As_ad on free-standing ML 2H-WSe2 by HSE (remark: the same atoms are lower as another defect; not checked against measurements) -> charge-neutral formation energy relative to the elemental solid of As 2.70 eV
tetragonal P4mm PbZr0.5Ti0.5O3(001) slab between two Ni-terminated NiAl(001) contacts held at the same potential, 17 cation planes thick, ending in PbO, ordered alloy, CsCl-type NiAl strained to fit the film, abrupt single-domain model by RPBE on r²SCAN+rVV10 geometries (remark: the same calculation in r2SCAN+rVV10 missed its lab check; includes any change in the interface's bonding) -> change in electron barrier height on polarisation reversal (pointing away from the electrode minus towards it) 0.71 eV
Rh(CH2CHCH2)(CO)2 on NH-precovered Rh(111) (6.0 NH/nm²), 1.01 nm² cell by optB88-vdW//rev-vdW-DF2 (remark: the same calculation in rev-vdW-DF2 missed its lab check on clean surfaces; the layer rearranges into a higher form than its reference, and a lower one may exist) -> adsorption energy E_ads (negative = bound) -2.39 eV, ΔE_ads relative to the clean surface (positive = weaker adsorption) 0.86 eV
BPSG dielectric containing three boron and two phosphorus atoms per 14 silicon atoms (represented by Si28B6P4O75), reaction B-O + HBr → B-Br + H-O of one molecule with one B-O bond, at one 1.35 Å bond picked for a low product, with the attacked B bonded to 3 O, and the leaving O to 1 B and 1 Si at an angle of 134° to the bond by PBE0-D3(BJ) on r²SCAN+rVV10 geometries (remark: the glass is a bond-switching model) -> calculated band gap at Γ of the host cell before the molecule is added 7.73 eV, calculated supercell band gap at Γ with the unreacted molecule nearby 7.62 eV
amorphous In-Ga-Zn-O (In:Ga:Zn = 10:1:1), O atom (bonded to 3 In and 1 Zn; 2.88 Å from the defect) at an O vacancy (charge 0; the missing O was bonded to 3 In and 1 Ga; nearest metals Ga at 1.5 Å, In at 2.2 Å, In at 2.2 Å, In at 2.8 Å and In at 3.6 Å) by HSE06 on r²SCAN geometries (remark: such values missed their lab check; a learned potential made the glass; the structure isn't a minimum in HSE06; includes a lasting rearrangement of the glass; the sign means little, as η is near 1) -> oxygen-17 quadrupolar coupling C_Q -3.23 MHz
amorphous InGaO_x (In/Ga = 1/2), metal atom (of those within 4 Å) whose 1s level changes most at an O vacancy (charge +2) by r²SCAN (remark: such values missed their lab check, which had only other elements; a learned potential made the glass; some sites include a lasting rearrangement of the glass) -> site-averaged magnitude of C_Q for ¹¹⁵In (16 sites with In in that position) 278 MHz, smallest ¹¹⁵In NMR quadrupolar coupling magnitude C_Q among 16 sites where the atom in question is indium 127 MHz, magnitude of the ¹¹⁵In NQCC C_Q, highest of 16 In-occupied sites 427 MHz, standard deviation (1σ) of the magnitude of the ¹¹⁵In quadrupolar coupling constant C_Q over 16 In sites 88 MHz
Ru at the Σ19 (331)[1-10] symmetric tilt CSL boundary in fcc Cu, substituting for Cu, 3.59 solute atoms per nm² by r²SCAN + Landauer transport (remark: this method missed its lab check on pure metals' clean boundaries; may not be converged) -> change in specific resistance relative to the clean grain boundary 0.275 fΩ m², area-normalized resistance 0.529 fΩ m², average reflection probability R 38.0 %, G/A (Landauer) 0.7178 ×10¹⁵ S/m²
atom of manganese replacing nickel at the coincidence interface joining the (110) face of NiAl to the (0001) face of ruthenium, one solute atom per 0.93 nm², matched at 8:15 surface cells, rotated by 30°, Ru strained by -0.2% and -2.2% by RPBE (remark: not checked against measurements; an idealized interface, with no sites tried inside the Ru) -> segregation energy at the most stable site, relative to a substitutional site in bulk NiAl (negative = favorable segregation) -0.66 eV
gas-phase ion-pair formation e⁻ + SiPhF2 → SiF2⁻ + Ph⁺ + e⁻ by CCSD(T)//ωB97X-D3(BJ) (remark: not checked against measurements) -> thermodynamic threshold (T = 0 K) 10.16 eV
H2* → 2 H* on the (112) facet of tetragonal MoSi2, Si-terminated and precovered with 8.1 Cl per nm², 1.24 nm² cell by RPBE//rev-vdW-DF2 (remark: the layer has a lower arrangement that the search missed; the surface itself rearranges; counts from the reactant's rearranged layer; may include a further rebuilding of the surface; DFT didn't follow the whole path) -> ETS − E(gas-phase reactant) 1.19 eV
InP [F-43m], Bi_P at the P core of the 90° Shockley partial dislocation, Burgers vector 1/6⟨112⟩, line along ⟨110⟩, glide plane (111), core structure: glide set, with the double-period reconstruction, one defect per 16.7 Å of line by HSE06 on r²SCAN geometries (remark: the same calculation in r2SCAN missed its lab check in Si) -> binding energy to the dislocation (positive = attractive) at a Fermi level 0.55 eV above the VBM 0.53 eV, binding energy to the dislocation (positive = attractive) at a Fermi level 1.35 eV above the VBM 0.53 eV
the reaction CH3CH(CH3)OH* → CH3CH(CH3)O* + H* on Ru(0001) precovered with 2.0 CH2CHCHCH2 per nm², 1.02 nm² cell by harmonic transition-state theory on r²SCAN+rVV10//rev-vdW-DF2 (remark: the same calculation in rev-vdW-DF2 missed its lab check on clean surfaces' barriers; any barrier to entering the layer is left out; may be too fast, as any rise to the separated fragments isn't counted) -> decadic logarithm of the reactive sticking coefficient at 300 °C in the absence of blocking by the layer -0.4
a-InGaZnO4, reaction Zn-O + CH3OH → Zn-OCH3 + H-O of one molecule with one Zn-O bond, at one 1.99 Å bond picked for a low product, with the attacked Zn bonded to 5 O, and the leaving O to 1 Ga, 2 Zn and 1 In at angles of 88°, 104° and 137° to the bond by r²SCAN on r²SCAN+rVV10 geometries (remark: the same calculation in r2SCAN+rVV10 missed its lab check on reaction energies; a learned potential made the glass; other bonds change too; the search is unsure in glasses with a metal; the molecule splits at another bond first; the attacked bond doesn't fully break) -> ΔEr with respect to the isolated gas molecule and the empty glass host (exothermic if < 0) 0.65 eV
zircon-type HfSiO4, Mn(Hf), charge +1, spin 2, about Cs symmetry, nucleus: Si with 4 O at 1.57 to 1.66 Å, 3.52 Å from the atom with the most spin by PBEsol on HSE06 geometries (remark: the ground state is unsure; the isotropic part lacks core polarization) -> isotropic HFCC of ²⁹Si 6.26 MHz, anisotropic ²⁹Si hyperfine constant b (A∥ = a + 2b) -0.27 MHz
hydroxylated (101) face of α-cristobalite SiO2 with 4.9 OH nm⁻² present as single silanols, band of the Hf-O stretch of OH bonded to Hf (mixed with the Hf-O stretch of O bonded to Hf and Ti; Hf-O stretch of OH bonded to Hf and Ti; one mode per cell) at the reacting site after the step Hf-O-H* + TiCl4 → Hf-O-TiCl3* + HCl (earlier: HfCl4 binds at O-H and loses Cl as HCl, then H2O replaces the grafted group's Cl with OH, releasing HCl (three times)), 1.6 nm² cell by GGA-PBEsol (remark: the product may have lower forms) -> avg. bond length (stretching bonds) 1.959 angstrom
interstitial O near the interface of amorphous Al2O3 on amorphous InGa3Zn2O8, 5.8 Å into the amorphous InGa3Zn2O8 from interface 1, bonded to 1 O at charge +2, bonded to 1 Ga + 2 In + 1 Zn at charge -2 by HSE (remark: one site in one model; the defect moves or rebonds away from this site; this method missed its lab check) -> effective Hubbard correlation energy U of the defect at charge +1 0.20 eV